Simulation summary

Crystal	Case	Functional	Remark	Molecular ΔE_ads (negative for binding) [eV]
a-WO3 with 4.1 OH/nm² (W native oxide model)	bis(cyclopentadienyl)dihydridomolybdenum adsorbed, lateral cell area: 1.46 nm²	rev-vdW-DF2//r2SCAN+rVV10	not checked against measurements; one patch of a glass that a learned potential made	-1.22
amorphous Al2O3 with 7.2 OH/nm²	HfCl4 adsorbed on a full inhibitor layer of acetic acid (bound by AcOH + OH* → C2H3O2* + H2O; 5.4 per nm²), lateral cell area: 1.11 nm²	optB88-vdW//r2SCAN+rVV10	not checked against measurements; includes a rearrangement of the surface; one patch of a glass that a learned potential made; the reference layer relaxed to a lower form; the slab has a lower form	-1.75
clean (111) surface of copper	tetrakis(tert-butoxo)hafnium adsorbed on a full inhibitor layer of acetylacetone (enol) (bound by Hacac → C5H7O2* + ½ H2; 2.7 per nm²), less one molecule per cell,, lateral cell area: 1.48 nm²	rev-vdW-DF2//r2SCAN+rVV10	not checked against measurements; the inhibitors move aside, over an unknown barrier	-0.89
a-Si3N4 surface bearing 4.3 NH2 groups and 4.3 NH groups per nm²	dimethylbis(methylcyclopentadienyl)hafnium adsorbed on a full inhibitor layer of acetylacetone (enol) (bound by Hacac + NH2* → C5H7O2* + NH3; 3.4 per nm²), less one molecule per cell,, lateral cell area: 1.16 nm²	HSE06-D3(BJ)//r2SCAN+rVV10	not checked against measurements; one patch of a glass that a learned potential made; the slab has a lower form	-0.93
amorphous SiO2 with 4.1 OH/nm²	(3-aminopropyl)triethoxysilane adsorbed, lateral cell area: 1.45 nm²	ωB97M-V//r2SCAN+rVV10	not checked against measurements; one patch of a glass that a learned potential made; the slab has a lower form	-1.76
bare Ru(0001)	bis(ethylcyclopentadienyl)ruthenium adsorbed on a full inhibitor layer of thiophene (bound by thiophene → C4H4S*; 2.5 per nm²), 1.57 nm² cell	rev-vdW-DF2//r2SCAN+rVV10	not checked against measurements	-0.88
amorphous HfO2 with 6.7 OH/nm²	HfI4 adsorbed on a full inhibitor layer of butanethiol (bound by BuSH + OH* → C4H9S* + H2O; 3.3 per nm²), less one molecule per cell,, lateral cell area: 1.19 nm²	rev-vdW-DF2//r2SCAN+rVV10	not checked against measurements; one patch of a glass that a learned potential made	-1.32
TiN(111), with a full layer of O in the places of the next N, and H on one O in three	tricarbonyl(trimethylenemethane)ruthenium adsorbed on a full inhibitor layer of trimethoxy(propyl)silane (bound by Si(nPr)(OMe)3 + H* → SiC5H13O2* + CH4O; 1.8 per nm²), less one molecule per cell,, 1.62 nm² cell	r2SCAN+rVV10	not checked against measurements	-0.83
bare W(110)	tetrakis(tert-butoxo)hafnium adsorbed on a full inhibitor layer of acetic acid (bound by AcOH → C2H3O2* + ½ H2; 7.4 per nm²), 1.48 nm² cell	r2SCAN+rVV10	not checked against measurements	-0.75
clean C54-TiSi2(001)	HfCl4 adsorbed on a full inhibitor layer of (dimethylamino)trimethylsilane (bound by SiMe3(NMe2) → SiC3H9* + C2H6N*; 1.3 per nm²), less one molecule per cell,, lateral cell area: 1.57 nm²	r2SCAN+rVV10	not checked against measurements; the slab has a lower form	-3.85
clean (110) surface of molybdenum	tetrakis(dimethylamido)zirconium adsorbed, lateral cell area: 1.12 nm²	optB88-vdW//r2SCAN+rVV10	not checked against measurements; crowded by its periodic images	-3.41
amorphous TiO2 with 4.1 OH/nm²	H2O adsorbed on a full inhibitor layer of acetylacetone (enol) (bound by Hacac + OH* → C5H7O2* + H2O; 2.0 per nm²), lateral cell area: 1.46 nm²	rev-vdW-DF2//r2SCAN+rVV10	r2SCAN+rVV10 missed its lab check on layers' densities and losses; one patch of a glass that a learned potential made	-0.64
Si(100)-(2×1):H with one H per dimer atom	SnCl4 adsorbed, lateral cell area: 1.18 nm²	HSE06-D3(BJ)//r2SCAN+rVV10	not checked against measurements	-0.57
Cu2O(100) slab with 5.6 bridge-bonded OH per nm² (native Cu oxide model)	ethanol adsorbed, lateral cell area: 1.43 nm²	optB88-vdW//r2SCAN+rVV10	not checked against measurements	-0.76
hydroxylated monoclinic ZrO2(-111), with 4.5 bridging OH per nm²	MoCl5 adsorbed on a full inhibitor layer of bis(dimethylamino)dimethylsilane (bound by SiMe2(NMe2)2 + H* → SiC4H12N* + C2H7N; 2.3 per nm²), less one molecule per cell,, 1.33 nm² cell	rev-vdW-DF2//r2SCAN+rVV10	not checked against measurements; includes a rearrangement of the surface	-3.08